Simulation summary

At the r²SCAN level, Th at the Σ7 (321)[-111] symmetric tilt grain boundary in fcc Ir (one solute atom per 0.83 nm²) (remark: not checked against measurements) shows an E_seg^FS (substitutional site in bulk Ir → as-cleaved surface site, negative = bound) of -4.95 eV.